Simulation summary

1. the reaction MoO(CH3)* → MoO* + CH3* on Mo(110): harmonic transition-state theory on rev-vdW-DF2 (remark: this method missed its lab check on barriers) log10 of the forward rate coefficient in s⁻¹ at 200 °C 9.0, log10 of the forward rate coefficient in s⁻¹ at 300 °C 9.7, log10 of the forward rate coefficient in s⁻¹ at 400 °C 10.1, log10(k_rev/s⁻¹) at 300 °C, per site at unit coverages 10.1
2. pseudomorphic W on Au(111), 2 monolayers: r2SCAN+rVV10 WF 4.56 eV, nearest-neighbor distance from the first layer to substrate Au 2.83 Å, atoms-in-molecules (AIM) charge per atom of the first layer 0.33 e, top-layer spin magnetic moment per atom (Hirshfeld, absolute value) 0.00 Bohr magnetons, surface-layer d-band centre with respect to the Fermi level 0.15 eV
3. substitutional Cl on the Al site at the Σ3 (111)[11̄0] symmetric tilt grain boundary of CsCl-type NiAl, 0.57 nm² per solute atom: DFT (PBEsol) (remark: not checked against measurements) E_seg,min (from a substitutional site in bulk NiAl, negative if bound) -0.86 eV
4. bare W(110) slab, reaction Al(iBu)3 → Al(iBu)2* + iBu* (Al(iBu)3 = triisobutylaluminium), in-plane cell area 1.48 nm²: RPBE//r2SCAN+rVV10 (remark: r2SCAN+rVV10 missed its lab check on barriers) E_a from the adsorbed state -0.05 eV, ΔE‡ relative to the separated reactants -0.06 eV
5. GaN with Si₃N₄ films on its polar faces, N atom (bonded to 3 Si at 1.63 to 1.80 Å; 3.8 Å from the defect's centre; 4.1 Å into the amorphous Si3N4 from the interface at the Ga face (0001) of GaN) at an N vacancy (charge -1; 5.5 Å into the amorphous Si3N4 from the interface at the Ga face (0001) of GaN) in a stack: PBEsol ΔSCF on HSE06 geometries (remark: atoms' shifts narrowly missed their lab check; one small model of the interface; includes a wider rearrangement of the stack; atoms move off their sites; a bond of the stack has broken; includes this model's interface dipole) N 1s XPS chemical shift relative to the average binding energy inside defect-free GaN -1.09 eV, initial-state N 1s CLS vs. the mean line of the defect-free GaN interior -2.01 eV, final-state contribution to the N 1s binding-energy shift relative to the mean line inside defect-free GaN 0.92 eV
6. 4H-SiC (P63mc), interstitial C next to interstitial C, 4H polytype, charge +2, Cs symmetry: RPBE at r2SCAN's lattice shortest C–C bond length at the defect 1.306 Å
7. a free-standing (100) film of 6 cation layers cut from rutile (P42/mnm) TiO2, 2×2 cell, with 1 × (O replaced by 2 F) on each face per 54 Å² cell: PBEsol on r2SCAN+rVV10 geometries (remark: not checked against measurements; these methods wrongly put other TiO2 phases below rutile) energy relative to the bulk rutile (P42/mnm) phase and free HF and H2O at 0 K 111.8 meV per cation
8. scandium-doped wurtzite AlN (8.33% of cation sites), (0001) film, +2% biaxial strain, one Al₄₄Sc₄N₄₈ SQS, single-domain: r2SCAN+rVV10 clamped-ion e33 -0.35 C/m2, internal-strain contribution to the piezoelectric constant e33 2.57 C/m2, clamped-ion C33 406 GPa
9. a-SiO₂ with a low mass density, one CO molecule, single-cell bottleneck in a ring containing 8 silicon and 8 oxygen atoms, center-to-nearest-atom distance 2.76 Å in the pristine glass, closest approach 2.85 Å between C and O: transition-state theory on r2SCAN+rVV10 (remark: not checked against measurements; the glass is a bond-switching model; uncertain by an order of magnitude or more; a real film may be far more permeable) log10 P at 25 °C for that cell (dilute-gas permeability P in mol/(m·s·Pa)) -12.8, log10 P at 200 °C for that cell (dilute-gas permeability P in mol/(m·s·Pa)) -13.3, log10 P at 400 °C for that cell (dilute-gas permeability P in mol/(m·s·Pa)) -13.5, log10 P at 900 °C for that cell (dilute-gas permeability P in mol/(m·s·Pa)) -13.6
10. unmodified silver (111), ordered monolayer of the thiol C12H10S (R-SH → RS* + ½ H2, R = biphenyl-4-yl), 3.97 molecules/nm², 2 per cell: rev-vdW-DF2 (remark: not checked against measurements; without the metal adatoms that real thiolates bind) reaction energy per molecule relative to the uncoated surface and gas-phase molecules (negative = favorable) -1.36 eV, monolayer formation energy per unit area from the uncoated surface and the gas (negative if favourable) -5.4 eV/nm²
11. gaseous Al(NCO), name: (isocyanato)aluminium: ωB97X-D3(BJ) Hirshfeld atomic charge of Al 0.33 e, Hirshfeld charge on the isocyanato ligand -0.33 e
12. free pair of neutral chromium and ruthenium atoms, unrestricted formalism, lowest electronic state obtained: scalar-relativistic r2SCAN expectation value of S² at a separation of 0.25 Å 0.00, expectation value of S² at a separation of 0.3 Å 0.00, expectation value of S² at a separation of 0.35 Å 0.00, expectation value of S² at a separation of 0.4 Å 0.00, expectation value of S² at a separation of 0.45 Å 0.00, expectation value of S² at a separation of 0.5 Å 2.00
13. Si on Ru's site in a stack of amorphous SiO2 between Ru(0001) electrodes with 1.1 more O per nm², in the electrode's outer plane at interface 1, at a site bonded to 1 O + 9 Ru, 10.5×10¹³ per cm²: DFT (PBEsol) (remark: one site in one model; only its sign was checked against measurements) electron Schottky barrier shift (positive if the effective work function rises) 0.18 eV
14. amorphous In-Ga-O with In:Ga = 2:1, O atom (bonded to 3 In and 1 Ga at 1.86 to 2.55 Å), quenched structure 1, no defects: HSE06 on r2SCAN geometries (remark: such values missed their lab check; a learned potential made the glass) ¹⁷O NMR quadrupolar coupling parameter C_Q -3.35 MHz
15. lone Sn ad-atom directly on MgO(100), with no layer in between, before reaction with the surface: r2SCAN+rVV10 (remark: this method missed its lab check) binding energy relative to the free atom (positive = bound) 1.52 eV
16. germanium, substitutional Se dopant (Se_Ge), q = +1, 1 unpaired spin: DFT (r2SCAN) Se off-centering distance d_off 0.01 Å
17. SiF(OSiH₃)₃ + H₃PO₄ → HF + Si(OSiH₃)₃(OP(O)(OH)₂) in aqueous solution, solutes in molecular (undissociated) form, 1 M in pure water, implicit solvation only: ωB97M-V/C-PCM//B3LYP-D4 (remark: checked against only a few measurements) G(products) − G(reactants) at 25 °C 41.1 kJ mol⁻¹
18. diffusion of the Si vacancy along the Σ11 (113)[1-10] symmetric tilt grain boundary in fluorite CoSi2: DFT (r2SCAN) (remark: not checked against measurements) defect formation energy at the boundary minus that of the same defect in bulk CoSi₂ -1.77 eV
19. Al(CH₃)Cl₂ on Al-terminated Al₃Ti(110): r2SCAN+rVV10//rev-vdW-DF2 (remark: the same calculation in rev-vdW-DF2 missed its lab check) E_ads (negative if bound) -1.87 eV, formation energy ΔE_f with respect to solid aluminum and gaseous CH₄, HCl and H₂ -3.42 eV
20. cubic rocksalt (B1) GaN doped with germanium on 18.8% of the cation sites, charge-balanced by vacancies on 6.25% of the cation sites, 0 GPa, Ga₃₆Ge₉N₄₈ quasirandom supercell, single configuration: DFT (r2SCAN) (remark: the same calculation in r2SCAN+rVV10 missed its lab check) energy relative to the wurtzite phase 731.3 meV per formula unit
21. the aqueous cleavage of the Ga-Sb bond of Ga(OH)2(H2O)-SbH2 (a cluster model of GaSb) by OH⁻, 3 further explicit waters, etchant at 1 mol/L, hydrolysis: r2SCAN-D4/SMD//B3LYP-D4 (remark: this method missed its lab check; the change with temperature is unreliable; the metal has fewer neighbors than in many solids, so may react far more easily than its film; the metal may hold too few waters; ωB97M-V's barriers on metals are below measured ones) common logarithm of the transition-state theory (TST) rate per bond per second in 1 molar etchant at 80 °C 1.6
22. gas-phase reaction B(SMe)3 → B(SMe)2 + SMe: CCSD(T)//PBE0-D3(BJ) (remark: not checked against measurements) ΔH_diss(298 K) of the bond 410.3 kJ mol⁻¹
23. Si(CH₃)(NH₂)₂(NHSiH₃) + H₃PO₄ = Si(CH₃)(NH₂)₂(OP(O)(OH)₂) + SiH₃(NH₂) (aqueous, forward reaction), solutes in molecular (undissociated) form, 1 M in pure water, implicit solvation only: ωB97M-V/SMD//B3LYP-D4 (remark: checked against only a few measurements) G(products) − G(reactants) at 25 °C -76.3 kJ mol⁻¹, electronic reaction energy ΔE -87.2 kJ mol⁻¹
24. gas-phase dissociative electron attachment e⁻ + SbH2Me → SbHMe + H⁻: ωB97M-V//ωB97X-D3(BJ) (remark: not checked against measurements) 0 K thermochemical threshold energy 2.02 eV